DFT results

When the (100) surface of TlSe-type InGaTe2 (I4/mcm) (12.4 Å film) is calculated with HISS, the electron affinity (EA) is 4.90 eV.
When Mg2AgInSe4 (I-42m) is calculated with DFT-HSE06, the calculated width of the largest electronic gap close to E_F is 2.230 eV and the calculated gap between the highest occupied and lowest unoccupied levels is 2.230 eV.
We ran vdW-DF-cx on the (010) surface plane of Ba2CoN2 (C2/m) (11.2-Å-thick slab) (remark: doubtful: it includes the strain energy of another functional's geometry) and found that its specific surface energy is 0.90 J/m^2.
We ran SevenNet-l3i5 (machine-learned potential) on Mg3PtPd2 (P4/mmm) and found that its average volume per atom is 16.1 Å3/atom.